DFT results

When a ZnCaBa(010) slab (space group C2/m) (8.9 Å slab) is calculated with r2SCAN, the theoretical band gap is 0.00 eV.

We ran HSE06 on Au7InGe2 (space group I4/mmm) and found that its theoretical band gap is 0.00 eV.